DFT results

According to r2SCAN+rVV10, a surface O atom (bonded to Si, and to Al of the adsorbate; 1.0 Å below the adsorbate-free surface's top heavy atom) beside reacted AlMe3 (split into C2H6Al (on O) and CH3 (on Si)) on SiO2 (amorphous, dried, strained and exposed Si, free OH: 1.4/nm²) (surface coverage 0.69 nm⁻²) (remark: one small patch, and a learned potential made the glass; the surface is metastable, as it has a lower form; other products may be lower) has an O-Si bond distance of 1.58 Å and an interatomic distance of the O-Al bond (substrate to adsorbate) of 1.73 Å.